At the HSE06+D3 level, SmAsTe (space group Pnma, no. 62) shows a formation energy per atom of -1.51 eV per atom.
According to DFT (r2SCAN), SrPd6As4 (space group P-6m2, no. 187) has a formation energy per atom of -0.55 eV per atom.
At the r2SCAN+rVV10 level, HgGeSb2 (space group I-42d, no. 122) shows a magnetic moment of 0.00 μ_B/atom.
According to r2SCAN+rVV10, Sr3Zn4Ge4 (space group Immm) has an incompressibility of 60 GPa.